DFT results

With r2SCAN+rVV10, we obtain for Ga₄GeS₄ (space group Pa3̄) a K0 of 48 GPa.
Calculations on Mg₂HgZnS₄ (space group Pmn2₁) with r²SCAN yield a K0 of 63 GPa.